Bis(ethylcyclopentadienyl)ruthenium adsorbed on a full inhibitor layer of butanethiol (bound by BuSH → C4H9S* + ½ H2; 5.9 per nm²), less one molecule per cell, on bare Mo(110) (1.54 nm² cell, gas at 10 Pa) was studied in transition-state theory on rev-vdW-DF2//r2SCAN+rVV10 (remark: not checked against measurements; with estimated vibrations), where its log10 of the equilibrium fractional coverage by the intact molecule, ignoring reactions (250 °C) equals -9.2.
Within transition-state theory on optB88-vdW//r2SCAN+rVV10, bis(ethylbenzene)molybdenum adsorbed on a full inhibitor layer of ethanol (bound by EtOH → C2H5O* + ½ H2; 6.7 per nm²) on TiN (100), bare (1.78 nm² cell, gas at 10 Pa) (remark: not checked against measurements; its electronic state is in doubt; with estimated vibrations) is found to have a log10 of the equilibrium fractional coverage by the intact molecule, ignoring reactions (250 °C) of -6.8.